hydroxylated α-cristobalite SiO2(101) (single silanols, 4.9 OH/nm²), loss peak (mostly the O-H stretch of hydrogen-bonded OH bonded to Si; the lower in wavenumber of 2 such) in the infrared difference spectrum (after less before, reacting groups only, field normal to the surface, 20 cm-1 line width) of the step Hf-O-H* + SiH(NMe2)3 → Hf-O-SiH(NMe2)2* + HNMe2 (earlier: HfCl4 binds at O-H and loses Cl as HCl, then H2O replaces the grafted group's Cl with OH, releasing HCl (three times)), computational cell 1.6 nm² in area by r2SCAN+rVV10 (remark: not checked against measurements; the product may have lower forms) => lost infrared intensity, normalised to one cell and quoted for a single line of matching height 67 km/mol
β-Si3N4(0001) with 6.0 NH2 and 6.0 NH per nm², loss peak (mostly the scissor of NH2 bonded to Hf and Si) in the infrared difference spectrum (after less before, reacting groups only, field normal to the surface, 20 cm-1 line width) of the step N-HfCl2(NH2)* + NH3 → N-HfCl(NH2)2* + HCl (earlier: HfCl4 binds at N-H and loses Cl as HCl, then NH3 replaces the grafted group's Cl with NH2, releasing HCl), 1.5 nm² cell by r2SCAN+rVV10 (remark: not checked against measurements; the product may have lower forms) => lost infrared intensity, normalised to one cell and quoted for a single line of matching height 12 km/mol